* beta-GeSe2, O substitutional on Se (OSe), at (0.43, 0.17, 0.4), Wyckoff 4e, for the growth condition that minimizes the defect's E_f: r2SCAN+rVV10 with HSE06 band edges ΔHf (EF = E_VBM + Eg/2) 0.49 eV
* (001)-oriented TeOF2 surface (P21, #4), F termination above Te: r2SCAN meta-GGA change in distance of the outermost F atoms from the slab midplane on relaxation 0.06 Å
* (001)-oriented CaNb(PO4)2 surface (C2/m, #12), a half-occupied layer of Ca termination above O, from the bulk band edges: r2SCAN meta-GGA electron affinity (EA) 1.87 eV
* (010)-oriented Na3SbO4 surface (P2/c, #13), Na termination above Na and 2 O, from the bulk band edges: HSE06 hybrid DFT electron affinity (EA) 1.63 eV
* (100)-oriented Eu3Ag2 surface (P4/mbm, #127), a half-occupied layer of Eu termination above Ag: r2SCAN meta-GGA change in distance of the outermost Eu atoms from the slab midplane on relaxation 0.04 Å
* (010)-oriented TiTaO4 surface (Cmmm, #65), O termination above TiTaO2: r2SCAN meta-GGA change in distance of the outermost O atoms from the slab midplane on relaxation 0.04 Å
* rutile SnO2 (P42/mnm), Ta on Sn's site next to a vacancy of O: r2SCAN meta-GGA pair binding energy for (Ta_Sn-V_O)^••• from Ta_Sn^• + V_O^•• (> 0 is attractive) -0.75 eV, pair binding energy for (Ta_Sn-V_O)^• from Ta_Sn^• + V_O^× (> 0 is attractive) -0.46 eV
* Tl2S (P31m, #157): HSE06 hybrid DFT theoretical Eg (monolayer) 2.02 eV
* rock-salt MnTe (Fm-3m), (111) surface, ending in half a plane of Mn over Te, from the bulk band edges: HSE06 hybrid DFT electron affinity (EA) 4.67 eV
* (11-20)-oriented Ba2MnIr3O12 surface (R-3m, #166), a half-occupied layer of O termination above a half-occupied layer of Ir, a half-occupied layer of O and Ba2MnIrO4: r2SCAN meta-GGA surface energy σ 1.16 J/m^2
* C (Fd-3m, #227), C interstitial neighboring Mg on a lattice site (C_i–Mg_C): HSE06 hybrid DFT (remark: Mg_C–C_i(+1) has rearranged away from the named sites) transition level (+1/−1) above Ev 2.91 eV, transition level (+1/−1) below Ec 2.39 eV
* (100)-oriented BaLa2Te4 surface (Cmcm, #63), BaLa2Te4 termination above BaLa2Te4: r2SCAN+rVV10 surface energy σ 0.72 J/m^2
* Sr2Cu2HfS5 (C2/m), (31-1) surface, ending in Cu over SrS, from the bulk band edges: HSE06 hybrid DFT electron affinity (EA) 3.40 eV
* LaAlO3 (R-3c), Sb migration by the interstitial mechanism, rhombohedral, charge +3: HSE06 hybrid DFT three-dimensional migration energy 1.75 eV
* Li5AlO4 (Pbca, #61), O interstitial (O_i): HSE06 hybrid DFT (remark: further charges may be stable) donor level (+1/0) above Ev 0.42 eV, donor level (+1/0) below Ec 6.21 eV, transition level (0/−2) above Ev 3.97 eV, transition level (0/−2) below Ec 2.66 eV
* Y3MoO6 (R-3, #148), neutral Y vacancy (VY), Y-rich growth conditions: r2SCAN+U energy of formation 7.54 eV